Computed values

crystal, symmetry, theory, remark, result, lab value
Na2B2O4(OH)4·6H2O, "P-1, triclinic", HSE06, -, electronic permittivity 2.17; refractive index 1.47; birefringence 0.074; reflectance below the gap 0.037; electronic polarisability 18.6 Å³ per formula unit, -
Gd3WO6(BO3), "P63, hexagonal", HSE06, -, electronic permittivity 3.99; refractive index 2.00; birefringence 0.020; reflectance below the gap 0.111; electronic polarisability 20.5 Å³ per formula unit, -
BaYAgTe3, "P21/m, monoclinic", r²SCAN and r²SCAN+rVV10, -, electronic permittivity 7.47; ionic permittivity 6.53; refractive index 2.73; birefringence 0.205; reflectance below the gap 0.215; electronic polarisability 32.5 Å³ per formula unit, -
Mg2ZnF6, "Pnnm, orthorhombic", r2SCAN, -, electronic permittivity 2.05; ionic permittivity 3.16; refractive index 1.43; birefringence 0.040; reflectance below the gap 0.032; electronic polarisability 6.41 Å³ per formula unit, -
ScCrN2, "R-3m, rhombohedral", r²SCAN and HSE06, -, electronic permittivity 9.06; ionic permittivity 12.8; refractive index 3.01; birefringence 0.018; reflectance below the gap 0.251; electronic polarisability 6.94 Å³ per formula unit, -
Mg2FeRuO6, R3, HSE06, -, electronic permittivity 5.92; refractive index 2.43; birefringence 0.001; reflectance below the gap 0.174; electronic polarisability 15.2 Å³ per formula unit, -
La2ZnO4, "Pnma, orthorhombic", HSE06, -, electronic permittivity 3.57; refractive index 1.89; birefringence 0.029; reflectance below the gap 0.095; electronic polarisability 13.3 Å³ per formula unit, -
NaSnN, "P63mc, hexagonal", HSE06, -, electronic permittivity 7.12; refractive index 2.67; birefringence 0.584; reflectance below the gap 0.207; electronic polarisability 8.26 Å³ per formula unit, -
Rb3VF6, "C2/m, monoclinic", HSE06, -, electronic permittivity 2.06; refractive index 1.44; birefringence 0.003; reflectance below the gap 0.032; electronic polarisability 11.6 Å³ per formula unit, -
HoWO4Cl, "C2/m, monoclinic", r2SCAN, -, electronic permittivity 3.38; ionic permittivity 5.21; refractive index 1.84; birefringence 0.095; reflectance below the gap 0.087; electronic polarisability 12.7 Å³ per formula unit, -
BaAs2F8, "C2/m, monoclinic", r²SCAN and r²SCAN+rVV10, has imaginary modes, electronic permittivity 2.53; refractive index 1.59; birefringence 0.084; reflectance below the gap 0.052; electronic polarisability 12.9 Å³ per formula unit; highest polar longitudinal frequency 682 cm-1, -
AgSb(PO4)2, "P-3, trigonal", r2SCAN, has imaginary modes, electronic permittivity 3.11; refractive index 1.76; birefringence 0.035; reflectance below the gap 0.076; electronic polarisability 14.9 Å³ per formula unit; highest polar longitudinal frequency 1264 cm-1, -
SrLaCuSe3, Cmcm, r²SCAN and r²SCAN+rVV10, -, electronic permittivity 6.63; ionic permittivity 7.45; refractive index 2.58; birefringence 0.176; reflectance below the gap 0.194; electronic polarisability 24.4 Å³ per formula unit, -
Mn3B7O13I, F-43c, r²SCAN+U and HSE06, -, electronic permittivity 3.43; ionic permittivity 8.34; refractive index 1.85; birefringence 0.000; reflectance below the gap 0.089; electronic polarisability 25.0 Å³ per formula unit, -
Y2CoCrO6, "P21/c, monoclinic", HSE06, -, electronic permittivity 5.05; refractive index 2.25; birefringence 0.038; reflectance below the gap 0.147; electronic polarisability 14.6 Å³ per formula unit, -
Li3SrMnN3, R-3, HSE06, -, electronic permittivity 5.38; refractive index 2.32; birefringence 0.185; reflectance below the gap 0.158; electronic polarisability 13.2 Å³ per formula unit, -
alpha-MnTe, "P63/mmc, hexagonal", PBEsol+U, -, electronic permittivity 12.2; ionic permittivity 11.0; refractive index 3.50; birefringence 0.069; reflectance below the gap 0.308; electronic polarisability 9.34 Å³ per formula unit, "electronic permittivity = 11.5 (hexagonal, single crystal, 300 K, unpolarised light, Kramers-Kronig of IR reflectance), refractive index = 3.26 (at 589 nm)"
Ag2Zn(SCN)4, "C2/c, monoclinic", HSE06, -, electronic permittivity 3.22; refractive index 1.80; birefringence 0.229; reflectance below the gap 0.081; electronic polarisability 30.8 Å³ per formula unit, -
CaPd(BO3)2, "R-3, rhombohedral", r2SCAN, -, electronic permittivity 5.11; ionic permittivity 4.59; refractive index 2.26; birefringence 0.565; reflectance below the gap 0.149; electronic polarisability 14.6 Å³ per formula unit, -
AcOBr, "P4/nmm, tetragonal", r2SCAN, -, electronic permittivity 4.06; ionic permittivity 9.09; refractive index 2.02; birefringence 0.039; reflectance below the gap 0.113; electronic polarisability 8.50 Å³ per formula unit, -
Ba2Cu2O3, C2/m, r2SCAN, -, electronic permittivity 4.21; ionic permittivity 5.76; refractive index 2.05; birefringence 0.033; reflectance below the gap 0.119; electronic polarisability 18.2 Å³ per formula unit, -
BaLaGaO4, "P212121, orthorhombic", HSE06, -, electronic permittivity 3.83; refractive index 1.96; birefringence 0.023; reflectance below the gap 0.105; electronic polarisability 12.5 Å³ per formula unit, -
Ba3ZnON2, "P4/mmm, tetragonal", r2SCAN, -, electronic permittivity 5.84; ionic permittivity 49.2; refractive index 2.42; birefringence 0.503; reflectance below the gap 0.172; electronic polarisability 22.8 Å³ per formula unit, -
RbCrCl3, P-1, HSE06, -, electronic permittivity 2.87; refractive index 1.69; birefringence 0.084; reflectance below the gap 0.066; electronic polarisability 11.9 Å³ per formula unit, -